Task: estimate the r2SCAN result for Sr3Ti2Nb2O12 (No. 146).
Answer: crystal density 5.00 g cm⁻³, formation energy with respect to competing phases 36 meV per atom and cohesive energy of the solid 6.51 eV/atom

Task: estimate the r2SCAN result for NbSiSb (No. 62).
Answer: crystal density 7.30 g cm⁻³, formation energy with respect to competing phases 73 meV per atom, cohesive energy of the solid 4.94 eV/atom and D(E_F) 0.16 per eV per atom

Task: estimate the B3LYP-D3(BJ) saddle energies with OrbMol vibrations in Eyring rates result for HF in the presence of trifluoroacetic acid (TFA) at 210 °C and 7000 Pa (remark: the pressure is the additive's, beside 1,000 Pa of HF).
Answer: fraction of the nitride etch rate due to the additive 0.99, log10 of the nitride etch rate in nm/min -1.08 and log10 of the nitride selectivity 5.51

Task: estimate the HSE06 result for Ba2RuH6 (No. 225).
Answer: computed electronic band gap 3.2 eV